First-principles data

## p(2×2)-reconstructed Si(100) slab (initially adsorbate-free, tilted dimers) with HBr added at an areal density of 6.8 nm⁻², recoil ejection of SiHBr2 from the surface, 3.642 eV of recoil energy imparted along the outward normal to the entire SiHBr2 moiety, attached via 1 Si–Si bond with its Si lying 1.29 Å beneath the topmost atom, 1.18 nm² simulation cell, 0 K, single run
r2SCAN molecular dynamics results
normal translational energy of SiHBr2 at t = 27.19 fs: 3.13 eV
normal translational energy of SiHBr2 at t = 57.99 fs: 2.27 eV
normal translational energy of SiHBr2 at t = 95.39 fs: 1.32 eV
normal translational energy of SiHBr2 at t = 148.19 fs: 0.42 eV
normal translational energy of SiHBr2 at t = 297.79 fs: 0.06 eV